hexagonal PdBaAs (10-11) surface (space group P-6m2, #187), As-terminated, with Ba beneath / r2SCAN+rVV10 / WF: 3.56 eV
tetragonal In4Sr4Ba5 (110) surface (space group I4/m, #87), In-terminated, with Sr beneath / r2SCAN meta-GGA / WF: 2.39 eV
tetragonal Fe3MnSi8 (001) surface (space group P4/mmm, #123), Si-terminated, with Mn beneath / r2SCAN meta-GGA / WF: 4.91 eV
orthorhombic Ru3W (010) surface (space group Pmm2, #25), WRu-terminated, with 2 Ru beneath / r2SCAN meta-GGA / WF: 4.98 eV